DFT results

formula & space group & case & theory & remark & result \\
\hline
Mg$_4$Hg$_3$CdS$_2$Se$_6$ & Cm & - & DFT (PBEsol) & doubtful: the gap is so narrow that the bands may be inverted & reciprocal of the direction-averaged inverse hole effective mass 0.148 m_0 \\
Zn$_5$Be$_2$S$_7$ & R3m & - & DFT (PBEsol) & - & reciprocal of the direction-averaged inverse hole effective mass 0.513 m_0 \\
SrCsCO$_3$F & P$\bar{6}$m2 & - & DFT (PBEsol) & doubtful & reciprocal of the direction-averaged inverse hole effective mass 2.020 m_0 \\
K$_2$SiAs$_2$ & Ibam & - & mTASK & doubtful & reciprocal of the direction-averaged inverse hole effective mass 1.252 m_0 \\
CO$_2$ (carbon dioxide) & Pbcn & pressurized to 1 GPa & rVV10 & doubtful & reciprocal of the direction-averaged inverse hole effective mass 2.629 m_0 \\
TlAgSiSe$_4$ & I$\bar{4}$ & - & r2SCAN meta-GGA & doubtful & reciprocal of the direction-averaged inverse hole effective mass 0.404 m_0 \\
BiSe2 & P-1 & at 3 GPa & GAM & - & reciprocal of the direction-averaged inverse hole effective mass 0.226 m_0 \\
Al$_6$BAs$_7$ & R3m & (0001)-plane biaxial strain: +2.25% & DFT (PBEsol) & doubtful: the gap is so narrow that the bands may be inverted & reciprocal of the direction-averaged inverse hole effective mass 0.491 m_0 \\
LaYbSe2S & Cmc21 & - & r2SCAN meta-GGA & 4f levels left out & reciprocal of the direction-averaged inverse hole effective mass 0.549 m_0 \\
O & Cmme & - & rVV10 & doubtful: it relaxed to a cell whose proportions differ from the given one's by over 8% & reciprocal of the direction-averaged inverse hole effective mass 1.536 m_0 \\
Sn2MgO3 & Pmn21 & +1% biaxial strain in the (001) plane & r2SCAN meta-GGA & - & reciprocal of the direction-averaged inverse hole effective mass 0.606 m_0; median photon energy hν for optical transitions 4.426 eV; strain energy 0.528 meV atom⁻¹; mean in-plane normal stress in the tension-positive convention 0.597 GPa \\
ordered AlP$_{0.5}$Sb$_{0.5}$ & I$\bar{4}$2d & ε_[100] = -1.6%, uniaxial & r2SCAN meta-GGA & - & reciprocal of the direction-averaged inverse hole effective mass 0.426 m_0; strain energy 1.468 meV atom⁻¹; uniaxial stress (+ tensile, − compressive) -1.174 GPa \\
Y$_2$MgSiSe$_6$ & R$\bar{3}$ & - & r2SCAN meta-GGA & - & reciprocal of the direction-averaged inverse hole effective mass 0.301 m_0 \\
AlInPAs & P3m1 & - & r2SCAN+D3(BJ) & - & reciprocal of the direction-averaged inverse hole effective mass 0.244 m_0 \\
C6H6N4O2 & P-1 & - & HISS & doubtful & reciprocal of the direction-averaged inverse hole effective mass 4.721 m_0 \\
TlInCl6 & C2 & - & r2SCAN+D3(BJ) & doubtful & reciprocal of the direction-averaged inverse hole effective mass 1.877 m_0 \\